| crystal | symmetry | theory | result |
|---|---|---|---|
| ordered Rb$_{0.5}$Na$_{0.5}$SbO$_2$ | C2, #5 | r2SCAN | nearest neighbours (Sb–O) 1.97 Å; nearest neighbours (Na–O) 2.34 Å; nearest neighbours (Rb–O) 2.73 Å |
| BiAgKRb | Amm2, #38 | r²SCAN+rVV10 | bulk modulus 18 GPa |